Computed values

## orthorhombic Pt$_{2}$Pd$_{2}$Cd (Immm)
PET-OMat-S (machine-learned potential) results
highest zone-centre vibration of the computed cell: 200.5 cm⁻¹

## ScInCl4Br2 (C2)
r2SCAN+D3(BJ) results
highest zone-centre vibration of the computed cell: 313.4 cm⁻¹
energy of mixing from ScCl2Br and InCl2Br in the C2/m structure: 10.45 meV/atom

## AsPO2F2 (P1)
r2SCAN+D3(BJ) results
highest zone-centre vibration of the computed cell: 905.3 cm⁻¹

## monoclinic Ba$_{2}$SrNiO$_{4}$ (C2/c)
r²SCAN results
highest zone-centre vibration of the computed cell: 622.5 cm⁻¹
largest spin moment on one atom: 1.371 μB
energy of mixing from Ba3NiO4 and Sr3NiO4 in the R-3c structure: 18.12 meV/atom

## monoclinic Fe$_{2}$CoPd (C2/m)
PET-OMat-S (machine-learned potential) results
highest zone-centre vibration of the computed cell: 286.8 cm⁻¹

## orthorhombic Sr$_{2}$CuPdCl$_{8}$ (Fmmm)
HSE results
remark: not the ground state
highest zone-centre vibration of the computed cell: 314.8 cm⁻¹
energy of mixing from SrCuCl4 and SrPdCl4 in the I4/mcm structure: -0.212 meV/atom

## antifluorite Na$_{2}$Se (Fm$\bar{3}$m)
GGA-PBEsol results
highest zone-centre vibration of the computed cell: 181.0 cm⁻¹

## monoclinic ordered In$_{0.75}$Ga$_{0.25}$As$_{0.25}$P$_{0.25}$Sb$_{0.5}$ (Cm)
r²SCAN results
highest zone-centre vibration of the computed cell: 329.8 cm⁻¹
energy of mixing from In3GaAs2Sb2 and In3GaP2Sb2 in the Cm structure: -0.762 meV/atom